Crystal  Symmetry  experiment  Method  Shear modulus [GPa]  E [GPa]
Gd3AlO  No. 221  -  r2SCAN  50  126
TbSbTe3  No. 160  -  r²SCAN+rVV10  21  51
Ba3Sn4Bi  No. 63  -  r²SCAN+rVV10  22  54
Co4Ni3  P63/m  -  r2SCAN  101  264
La4Rh3  No. 220  -  r2SCAN  18  49
BeIn2SiN4  I-4  -  r2SCAN  100  253
SrIr4B4  No. 86  -  r2SCAN  86  230
Rb2TeSe4  No. 12  -  r²SCAN+rVV10  12  30
Ir2B3  No. 194  -  r2SCAN  112  298
Ti13In3  No. 187  -  r2SCAN  45  119
CaCr4C4  No. 87  -  r²SCAN+rVV10  100  256
gamma-Nb4N3  -  -  r2SCAN  157  401
SrWN3  P1  -  r²SCAN+rVV10  62  157
spinel MgSc2Se4  -  -  r2SCAN  23  63
BiCd2O2(AsO4)  Cmc21  -  r2SCAN  27  71
ScZr2N3  No. 71  -  r2SCAN  173  421
ZrTe5  No. 63  Young's modulus 110 GPa (orthorhombic, single crystal, 298 K, approximate value, flexural, vibrating reed)  r2SCAN  10  24
ScZr4N6  No. 12  -  r2SCAN  141  345
Ti2SnO6  No. 162  -  r²SCAN+U+rVV10  121  308
monoclinic SrNb2O6  -  -  r2SCAN  62  159
Ni2Mn3O8  R-3m  -  r²SCAN+U  72  180
Pb31FeSe32  No. 221  -  r²SCAN+rVV10  30  77
Ca2ScSbO6  No. 14  -  r²SCAN+rVV10  96  242
Cu2V2O7  No. 43  -  r2SCAN  30  81
MgW2O6  No. 31  -  r²SCAN+U+rVV10  83  209
Sr2Zr7O16  No. 148  -  r2SCAN  92  237
ZnTiN2  Pna21  -  r2SCAN  61  163
Hf5TaC4  No. 12  -  LDA  104  267
Ge5Te6  P-31c  -  r2SCAN  16  39
anatase-type ZrO2  No. 141  ZrO2 (monoclinic, P21/c): shear modulus 97 GPa (polycrystal, extrapolated to zero porosity); ZrO2 (phase not stated): Young's modulus 200 GPa  r2SCAN  40  111
melilite-type Sr2ZnSi2O7  -  -  r2SCAN  47  122
HgNb15N16  No. 42  -  r2SCAN  177  444